First-principles data

Within r2SCAN+rVV10, trigonal GeInSe3 (space group P-31m) is found to have a lattice thermal conductivity along the most conductive direction at 300 K (dispersion-corrected r2SCAN) of 4.6 W m-1 K-1.
Within r2SCAN, tetragonal Co4La8Sr (space group I4/m) is found to have a spectral bandwidth of optical hyperbolicity of 0.00 eV, a metric chroma (C*) of 1, a L* value of 80, a CIE a* of 1, a yellowness (b*) of 1 and a lowest principal plasma energy of 1.91 eV.
Within r2SCAN+rVV10, trigonal AsBiHg (space group P3m1) is found to have a second-highest principal plasma energy divided by the highest of 0.85, a solar absorptance of a flat surface of 34 %, a daylight transmittance at a film thickness of 10 nm of 10 %, a plasmonic figure of merit −ε′/ε″ at 633 nm of 0.21, a R at 633 nm of 72 % and a variation of reflectance R with polarisation at 633 nm of 5 points.
When the (110) surface of InAs (F-43m) is measured, the ionisation energy is 5.31 eV (single crystal, (110) face, 2.5e+15 carriers per cm³, 300 K, photoelectric emission). The (1 1 0) surface plane of zinc-blende indium arsenide was studied in r2SCAN+rVV10, where its ionization potential equals 5.10 eV.
Within r2SCAN+U, BaV4O9 (space group P4/n) is found to have an incompressibility of 51 GPa.
Within r2SCAN, tetragonal B2Cr5P (space group I4/mcm) is found to have an incompressibility of 176 GPa.
BaCa2(AsO4)2 (space group R-3) (gap: HSE06, wavelength: 589, thickness: 500) was studied in r2SCAN, where its calculated Kane energy parameter of the lowest vertical band-to-band transition equals 4.09 eV.
Within r2SCAN, Nd3GdAl4O12 (space group Pm) (remark: 4f moments left out; the magnetic order is undecided) is found to have a maximum local magnetic moment of 6.88 Bohr magnetons, a μ_0M_s of 0.39 T and a magnetic energy difference ΔE = E_other − E_FM (lowest-energy other order) of 0.0 meV per magnetic atom.